{"compound": "HfFe5", "space_group": "F-43m", "system": "at 5 GPa", "method": "HSE", "atomic volume [Å³ per atom]": 13.4}
{"compound": "MgIn2Se4", "space_group": "I-42m", "system": "(110) biaxial strain, ε_∥ = +1.6%, ε_⊥ = 0", "method": "GGA-PBEsol", "calculated energy gap [eV]": 0.91}
{"compound": "Sc6ZnGeN8", "space_group": "P-42m", "method": "r2SCAN+D3(BJ)", "atomic volume [Å³ per atom]": 13.6}
{"compound": "CaMg2BiAs", "space_group": "P3m1", "method": "GGA-PBEsol", "atomic volume [Å³ per atom]": 26.1}
{"compound": "NaMgBN2", "space_group": "I-4m2", "method": "r²SCAN", "atomic volume [Å³ per atom]": 14.7}
{"compound": "Ta2W4Ti", "space_group": "R-3m", "method": "EAM (force field)", "atomic volume [Å³ per atom]": 16.7}
{"compound": "KLi2CuO2", "space_group": "I4/mmm", "method": "GGA-PBEsol", "ΔH_f [eV atom⁻¹]": -1.30}
{"compound": "NaHgBiS4", "space_group": "I-4", "method": "mTASK", "harmonic mean of the directional hole effective masses [mₑ]": 1.402}